Au2AgZn (space group Fm-3m, no. 225) (under 16 GPa) was studied in rSCAN, where its volume equals 15 Å³/atom.

Within r2SCAN, ordered MgS0.2Te0.8 (space group I-4, no. 82) is found to have a volume of 31 Å³/atom.

Within r2SCAN, Pt5Zn (space group P4/mmm, no. 123) is found to have a resistivity from phonons at 300 K (in the basal plane) of 14.44 μΩ cm, a resistivity from phonons at 300 K (along c) of 29.14 μΩ cm, an electron-phonon coupling constant λ of 0.679 and an electrons' mean free path at 300 K of 5.280 nm.

Within LDA, PtAu2Zn3 (space group P4/mmm, no. 123) is found to have a lowest optical phonon at the zone centre (negative if imaginary) of 58.63 cm⁻¹.

Within vdW-DF2, La3Hf2ScGa6 (space group Cmmm, no. 65) is found to have a formation energy of -0.4 eV/atom.

AgSn4 (space group Ccce, no. 68) was studied in optB86b-vdW, where its volume equals 26 Å³/atom.

Within MACE-MPA-0 (machine-learned potential), ordered HfSn0.5Si0.5O4 (space group Cmm2, no. 35) (remark: without LO-TO splitting) is found to have a highest zone-center phonon of 791 cm-1.

Within r2SCAN, Co3Ni (space group Pm-3m, no. 221) (under 4.5 GPa) is found to have a lattice constant a of 3.475 Å, a density of 9.317 g/cm³, a mean distance to the nearest neighbour of 2.457 Å, a shortest distance from Co to its first shell of neighbours of 2.457 Å, a longest distance from Co to its first shell of neighbours of 2.457 Å and a change in volume of -1.919 %.